DFT results

r²SCAN+rVV10 predicts that cubic CuBe in Pm$\bar{3}$m has a heat of formation of -0.11 eV/atom.

DFT (r2SCAN) gives tetragonal Cr$_2$ReSi$_6$ in I4/mmm a heat of formation of -0.24 eV/atom.